Simulation summary

1. reaction 2 Co(acac)3(g) + 9 Al(CH3)3(g) → Co2Al9(s) + 9/2 CH3CHCH2(g) + 15/2 C2H4(g) + 12 CO(g) + 33/2 CH4(g), acac: acetylacetonate: RPBE//rev-vdW-DF2 (remark: this method missed its lab check, putting depositions too far uphill) reaction energy without zero-point or thermal corrections 3.83 eV, free energy change of the reaction at 200 °C, 1 bar of each gas -15.91 eV, free energy change of the reaction at 300 °C, 1 bar of each gas -19.71 eV, free energy change of the reaction at 400 °C, 1 bar of each gas -23.44 eV
2. reaction Co(Me-amd)2(g) + 21/10 (CH3)3CNH2(g) → Co(s) + 21/10 CH3C(CH2)NH2(g) + 14/5 CHCNH2(g) + 3/5 N2(g) + 9/2 CH4(g), Me-amd: N,N'-dimethylacetamidinate: optB88-vdW//rev-vdW-DF2 (remark: this method missed its lab check, putting depositions too far uphill) reaction energy without zero-point or thermal corrections 5.95 eV, free energy change of the reaction at 200 °C, 1 bar of each gas 0.23 eV, free energy change of the reaction at 300 °C, 1 bar of each gas -0.83 eV, free energy change of the reaction at 400 °C, 1 bar of each gas -1.88 eV